{"compound": "Eu5Sn3H", "space_group": "I4/mcm", "method": "r2SCAN meta-GGA", "electrons per atom (filled shells, Sn 5p)": 3.0, "band centre from the Fermi level (filled shells, Sn 5p) [eV]": -1.39, "electrons per atom (filled shells, H 1s)": 1.2, "band centre from the Fermi level (filled shells, H 1s) [eV]": -4.19}
{"compound": "Ba3Ga2", "space_group": "No. 176", "method": "r2SCAN meta-GGA", "electrons per atom (filled shells, Ba 5p)": 6.0, "band centre from the Fermi level (filled shells, Ba 5p) [eV]": -14.36, "electrons per atom (filled shells, Ga 4s)": 1.5, "band centre from the Fermi level (filled shells, Ga 4s) [eV]": -5.65, "electrons per atom (filled shells, Ga 4p)": 3.1, "band centre from the Fermi level (filled shells, Ga 4p) [eV]": -1.13}
{"compound": "RbAsP2O8", "space_group": "No. 147", "method": "r2SCAN meta-GGA", "electrons per atom (filled shells, Rb 4p)": 6.0, "band centre from the valence band top (filled shells, Rb 4p) [eV]": -7.52, "electrons per atom (filled shells, As 4s)": 0.6, "band centre from the valence band top (filled shells, As 4s) [eV]": -11.61, "electrons per atom (filled shells, As 4p)": 1.2, "band centre from the valence band top (filled shells, As 4p) [eV]": -7.88}
{"compound": "RbSe2Br6", "space_group": "No. 15", "method": "r2SCAN+rVV10", "electrons per atom (filled shells, Rb 4p)": 6.0, "band centre from the valence band top (filled shells, Rb 4p) [eV]": -10.02, "electrons per atom (filled shells, Se 4p)": 3.6, "electrons per atom (filled shells, Br 4p)": 5.3, "band centre from the valence band top (filled shells, Br 4p) [eV]": -2.06}